At the ωB97M-V//ωB97X-D3(BJ) level, the gas-phase dissociative ionization e⁻ + HfCl3(OPh) → HfCl2(OPh)⁺ + Cl + 2 e⁻ (remark: not checked against measurements) shows a thermochemical reaction threshold ΔE(0 K) of 12.43 eV.
According to PBEsol on HSE06 geometries, an O vacancy defect (Vac<sub>O</sub>) in hafnon (hafnium silicate) (charge -3, spin 1/2, about Cs symmetry, nucleus: Hf with 8 O at 2.09 to 2.38 Å, 5.79 Å from the atom with the most spin) (remark: hardly checked against measurements for such a metal; the state is in doubt; the orbital term is left out, and may be large; the isotropic part lacks core polarization) has a ¹⁷⁷Hf Fermi contact hyperfine interaction of -5.97 MHz and an axial part (A∥ − A<sub>iso</sub>)/2 of the ¹⁷⁷Hf hyperfine tensor of -0.70 MHz.
At the r²SCAN level, an O atom (neighbours Ga at 1.96 Å (which has 5 O), In at 2.11 Å (6 O), In at 2.11 Å (6 O); 3.52 Å from the defect) at an O vacancy holding one H (charge -1; as H on metal; the missing O was bonded to 2 In and 1 Ga; nearest metals Ga at 1.5 Å, In at 2.0 Å, In at 2.4 Å, Ga at 3.0 Å and Ga at 3.4 Å) in amorphous InGaO_x (In/Ga = 1/2) (remark: such values missed their lab check; a learned potential made the glass; metals trap two of the electrons, and in HSE06 such forms are almost never as stable as charge +1) shows a ¹⁷O quadrupolar coupling constant C_Q of 4.66 MHz and an EFG tensor asymmetry of 0.39.
At the r2SCAN+rVV10 level, a free-standing HfO<sub>2</sub> slab (parent phase: tetragonal P42/nmc, orientation: (001), cation layers: 4) (2 adsorbed H<sub>2</sub>O per face per 25 Å² surface unit cell, indices based on a 3.6 × 3.6 × 5.2 Å unit cell) (remark: not checked against measurements; the film left that phase as it relaxed, and what it became depends on the search) shows a mean cation–H<sub>2</sub>O bond distance for 1-fold coordinated H<sub>2</sub>O at the surface of 2.30 Å and a net Bader charge averaged over surface H<sub>2</sub>O units each bonded to 1 metal ion of 0.02 e.
At the r2SCAN+rVV10 level, a C atom (bonded to 3 H and N; one of 8 alike) of intact adsorbed Zr(NMe2)4 on Ir(111), with a quarter layer of O in fcc hollows (2×2) (coverage 0.98 per nm²) shows a d<sub>min</sub>(C–H) of 1.09 Å, a maximum C–H bond length of 1.10 Å, an internuclear distance of the carbon-nitrogen bond of 1.48 Å and a height z (z = 0 at the top heavy atom of the adsorbate-free surface) of 1.7 Å.
According to r2SCAN+rVV10, the reaction Ru(EtCp)2 → C14H17Ru* + H* (by C-H scission; Ru(EtCp)2 = bis(ethylcyclopentadienyl)ruthenium) at a full inhibitor layer of 3-hexyne (bound by hexyne → C6H9* + ½ H2; 3.4 per nm²) on bare Co(0001) (1.47 nm² cell) (remark: not checked against measurements) has a reaction energy with the products still adsorbed, referenced to the separated reactants of 1.21 eV.
According to r2SCAN+rVV10, the reaction N-H* + Zr(NMe2)4 → N-Zr(NMe2)3* + HNMe2 (first ligand exchange) on (0001) surface of β-Si<sub>3</sub>N<sub>4</sub> covered by 6.0 NH<sub>2</sub> and 6.0 NH per nm² (periodic surface cell, 1.50 nm²) (remark: not checked against measurements) has an E<sub>ads</sub> of the unreacted molecule (negative = bound) of -0.94 eV, a reaction energy with both reactants and products at infinite separation of -0.67 eV, a reaction energy from separated reactants to adsorbed products, before desorption of -0.80 eV and a desorption energy of the gas-phase product of 0.13 eV.
According to r2SCAN+rVV10, the reaction O-H* + ZnEt2 → O-ZnEt* + C2H6 (ZnEt2 = diethylzinc) at a full inhibitor layer of (dimethylamino)trimethylsilane (bound by SiMe3(NMe2) + H* → SiC3H9* + C2H7N; 2.8 per nm²) on OH-terminated amorphous SiO<sub>2</sub> (4.1 OH nm⁻²) (simulation cell cross-section 1.45 nm²) (remark: not checked against measurements; one patch of a glass that a learned potential made; the slab has a lower form) has a TS energy relative to separated reactants of 0.41 eV, a barrier height measured from the adsorbed state of 0.99 eV, a reaction energy with the products still adsorbed, referenced to the separated reactants of -1.50 eV and a reaction energy to the fully separated products, referenced to the separated reactants of -1.26 eV.
According to transition-state theory on ωB97M-V//r2SCAN+rVV10, a full inhibitor layer of pyridine (bound by pyridine → pyridine*) on OH-terminated amorphous Al<sub>2</sub>O<sub>3</sub> (7.2 OH nm⁻²) (in-plane cell area 1.11 nm², areal density of 0.9 molecules/nm²) (remark: r2SCAN+rVV10 missed its lab check on layers' densities and losses; one more molecule would fit; one patch of a glass that a learned potential made; the slab has a lower form) has a log10 of the first-order rate constant for molecular desorption in s⁻¹ at 150 °C of 1.1, a log10 of the first-order rate constant for molecular desorption in s⁻¹ at 250 °C of 4.2, a log10 of the first-order rate constant for molecular desorption in s⁻¹ at 350 °C of 6.3 and a log10 of the first-order rate constant for molecular desorption in s⁻¹ at 450 °C of 7.7.
At the HSE06-D3//r2SCAN+rVV10 level, HfCl<sub>4</sub> adsorbed at the bare (110) facet of GaSb (adsorbed as the whole molecule, 0.63 per square nanometre) (remark: the same calculation in r2SCAN+rVV10 missed its lab check) shows an adsorption energy (negative if bound) of -1.37 eV.
At the HSE06 level, near-interfacial V_O in an amorphous ZrO<sub>2</sub>/Al<sub>2</sub>O<sub>3</sub> bilayer, both layers amorphous (distance to interface 2 = 3.1 Å, in a-ZrO<sub>2</sub>, Zr coordination number 2) (remark: one site in one model; this method missed its lab check) shows an isotropic 91Zr hyperfine parameter at the most spin-polarized atom in charge state +1 of -121.4 MHz.
According to ωB97M-V//PBE0-D3(BJ), the gas-phase reaction WO2F → WO2 + F (remark: spin-contaminated) has a reaction enthalpy at 298 K of 602.6 kJ mol⁻¹.
According to optB88-vdW//r2SCAN+rVV10, the reaction SiH2I2 → SiH2I* + I* at a full inhibitor layer of butanethiol (bound by BuSH → C4H9* + S* + ½ H2; 2.7 per nm²), less one molecule per cell, on clean tungsten (110) surface (simulation cell cross-section 1.48 nm²) (remark: not checked against measurements) has a reaction energy with the products still adsorbed, referenced to the separated reactants of -2.80 eV.
At the GGA-PBEsol level, the band of the symmetric Si-H stretch of SiH2 bonded to C and Ge (one mode per cell) at the reacting site after the step SiH3CH3(g) → SiH2CH3* + H* (at neighbouring atoms of two dimers in one row (bare Si and bare Ge)) on clean Si(001)-2×1 (2.4 nm² cell) (remark: not checked against measurements; the product may have lower forms) shows an I<sub>IR</sub> per cell (E ⊥ surface) of 24 km/mol.
According to HSE06, a pair made of an In vacancy defect and W at the In position (Vac<sub>In</sub>–W<sub>In</sub>) in IGZO (P2/m) (Ga and Zn ordered in rows, charge +1, spin 1/2, on the In site with 6 O at a mean 2.19 Å and the In site with 6 O at a mean 2.19 Å, about C1 symmetry, nucleus: Zn with 5 O at 1.97 to 2.20 Å, 2.02 Å from the atom with the most spin) (remark: the isotropic part lacks core polarization) has a ⁶⁷Zn isotropic hyperfine interaction A<sub>iso</sub> of -17.8 MHz and a b(⁶⁷Zn) (hyperfine convention A∥ = a + 2b) of 1.95 MHz.
At the r²SCAN level, a Ga atom (bonded to 4 O; 3.92 Å from the defect) at an O vacancy holding one H (charge +1; as H on metal; the missing O was bonded to 3 Ga; nearest metals Ga at 1.8 Å, Ga at 2.2 Å, Ga at 2.4 Å, Ga at 3.3 Å and Ga at 3.5 Å) in amorphous GaZnO_x (Ga/Zn = 5/1) (remark: such values missed their lab check; a learned potential made the glass) shows a ⁷¹Ga NMR quadrupolar coupling parameter C_Q of -15.6 MHz and an EFG tensor asymmetry of 0.22.